GGA-PBEsol predicts that rhombohedral O1 S7 Sn4 (R3m) (remark: doubtful) has a mh* (harmonic average over directions) of 0.961 m_0. HSE gives a neutral interstitial Cu atom (Cu_i) in trigonal I1 O6 Rh1 Sr1 (P312) (27 atoms per supercell, pure elements as reference) (remark: doubtful: it includes the strain energy of another functional's geometry) a ΔEf of 3.07 eV. WC gives the (001) surface of tetragonal Nb2 Ti3 (I4/mmm) (14.5 Å thick film) (remark: doubtful: it includes the strain energy of another functional's geometry) a specific surface energy of 1.80 J/m2. HSEsol gives a (11-20) thin film of Pd1 Sc1 Si1 (ca. 11 Å thick, in the ordered crystal's own setting, outermost Pd sites occupied by Au) a calculated energy band gap of 0.00 eV. HSE predicts that Y substituting for Sc (next to 12 Al, 1 Hf and 3 Sc) in Sc3HfAl8 (R3m) (1 in 12) has a substitutional energy of -0.08 eV. HSE gives Li incorporated on the Hg sublattice (Li_Hg) in tiemannite (HgSe) (6.25% Li substitution) a calculated occupied-unoccupied gap of 0.000 eV. GGA-PBEsol gives a neutral O interstitial in YbCrO3 (Pnma) (40-atom cell, from the pure elements) a ΔEf of 2.50 eV. HSE predicts that a (110) thin film of Bi1 Ca1 Pd1 (≈7 Å thick, Ca → Sr substitution at the outermost Ca sites) has a calculated energy band gap of 0.00 eV.